We ran HSE06+D3 on an ultrathin sheet of rhombohedral CaMgP2Se6 (space group R3) (number of layers: 2) and found that its mean distance to the nearest neighbour is 2.321 Å, its height between the outermost atoms is 10.50 Å and its mean spacing of the layers is 6.994 Å.

We ran AM05 on Rh6Zn5B (space group Immm) and found that its calculated band gap is 0.00 eV.

When the (11-20) surface plane of trigonal Eu2H3Br (space group P-3m1) (4.0 Å thick) is calculated with DFT-r2SCAN (remark: doubtful: it includes the strain energy of another functional's geometry), the surface energy is 0.55 J/m2.

We ran DFT-PBEsol on rhombohedral CoPt2Al4 (space group R-3m) (remark: doubtful: the average over energy may be far from the value at the Fermi level itself, and can even change the other way) and found that its density of states within about 0.2 eV of the Fermi level is 0.184 states/eV per atom.

When W substituting for Al in YAlO3 (space group Pnma) (1 in 8) is calculated with DFT-r2SCAN, the net spin moment of the cell is 3 μB.

We ran HSEsol on a (010) thin film of AuAg4Sn (about 9 Å thick, orientation given in the ordered crystal's axes, with indium in place of the outermost tin) and found that its calculated band gap is 0.00 eV.

When a neutral Mo vacancy in Ta3NbMo2 (space group P4/mmm) (24-atom cell) is calculated with r²SCAN+SOC, the density of states within about 0.4 eV of the Fermi level is 0.974 states/eV per atom.

When a sheet of InGaSSe (space group P3m1) (2 layers) is calculated with DFT (LDA), the ionization energy is 6.04 eV.